| Compound | Space group | Case | Method | Density of states within about 0.4 eV of the Fermi level [states/eV per atom] |
|---|---|---|---|---|
| Nb3PdO8 | Cm | on the lattice of Nb3NiO8 | HSE06 | 0.208 |
| La3Ni2S6 | I4/mmm | +1.2% biaxial strain in the (001) plane | rMS-RPBEl | 0.450 |